Calculated properties

two H sitting in one O vacancy of amorphous In-Ga-Zn oxide having In:Ga:Zn = 3:1:2, per-site values, averaged; DD-PBE0 + transition-state theory with r2SCAN prefactors (remark: a learned potential made the glass; not checked against measurements; in r2SCAN it would probably ionise first at some sites; a larger cell would probably lower r2SCAN's barrier at most sites); log10 of the lowest-barrier hop's rate per second (charge 0, from two H on metals to H2, at 100 °C): -1.6; log10 of the lowest-barrier hop's rate per second (charge 0, from two H on metals to H2, at 250 °C): 2.5; log10 of the lowest-barrier hop's rate per second (charge 0, from two H on metals to H2, at 400 °C): 4.9
C4H2O4²⁻ binding to [In(H2O)6]³⁺ in water to give [In(C4H3O4)(OH)(H2O)4]⁺ with release of H2O, ligand, in any protonation state: maleate; PBE0-D3(BJ)/SMD//B3LYP-D4 with 12 explicit outer waters (remark: the same calculation in ωB97M-V/SMD missed its lab check; the method's mean absolute error on like measurements is 2.2 log units); log10 of the binding constant at 25 °C: 5.8